Computed values

Compound & Space group & Method & Result \\
\hline
C11H4F3NS & No. 2 & r2SCAN+rVV10 & electric field gradient Vzz at N -7.84 ×10²¹ V/m²; N quadrupolar asymmetry parameter ηQ 0.17; magnitude of the N quadrupole coupling constant 3.87 MHz; highest ν_NQR(N) 3.07 MHz; electric field gradient Vzz at S 19.0 ×10²¹ V/m²; S quadrupolar asymmetry parameter ηQ 0.92 \\
Al3NbSc6 & No. 11 & r2SCAN & electric field gradient Vzz at Nb 3.07 ×10²¹ V/m²; Nb quadrupolar asymmetry parameter ηQ 0.10; magnitude of the Nb quadrupole coupling constant 23.7 MHz; highest ν_NQR(Nb) 3.95 MHz \\
LuMn2Ge2 & I4/mmm & r2SCAN & electric field gradient Vzz at Lu -5.54 ×10²¹ V/m²; Lu quadrupolar asymmetry parameter ηQ 0.45; magnitude of the Lu quadrupole coupling constant 468 MHz; highest ν_NQR(Lu) 98.1 MHz; electric field gradient Vzz at Mn 0.93 ×10²¹ V/m²; Mn quadrupolar asymmetry parameter ηQ 0.98 \\
C9H9NO2S & P-1 & r2SCAN+rVV10 & electric field gradient Vzz at N -7.78 ×10²¹ V/m²; N quadrupolar asymmetry parameter ηQ 0.08; magnitude of the N quadrupole coupling constant 3.85 MHz; highest ν_NQR(N) 2.96 MHz; electric field gradient Vzz at S -1.76 ×10²¹ V/m²; S quadrupolar asymmetry parameter ηQ 0.39 \\